InBiO3 (R3c), Tl_In defect, site fraction 1/8 by PBEsol -> ΔE_sub 2.38 eV
Pd2Te2SeS, Cl_Se defect in a sheet, site fraction 1/4 by optB88-vdW (remark: doubtful: it includes the strain energy of another functional's geometry) -> ΔE_sub -0.50 eV